Q: What does r²SCAN+rVV10 give for In3AgSb2Te2 (P-4m2, No. 115)?
A: The bulk modulus K is 45 GPa.

Q: What does r²SCAN+rVV10 give for Rb12Th6Se19 (P1)?
A: The bulk modulus K is 29 GPa.

Q: What does DFT (r2SCAN) give for La2Ge (I4/mmm)?
A: The bulk modulus K is 50 GPa.

Q: What does DFT-PBEsol give for CuAgP4 (P21/c)?
A: The bulk modulus K is 90 GPa.